Computed values

DD-RSH-CAM gives the Mg interstitial in zinc-blende Ge0.5Si0.5 (F-43m) a distance from the Mg atom to its nearest neighbour, Si (charge +2) of 2.53 Å.
DFT-HSE06 predicts that the Mg interstitial in ordered Ge0.25Si0.75 (P-4m2) (an ordered alloy) has a distance from the Mg atom to its nearest neighbour, Si (charge +2) of 2.52 Å and a distance from the Mg atom to its nearest neighbour, Si (charge +1) of 2.52 Å.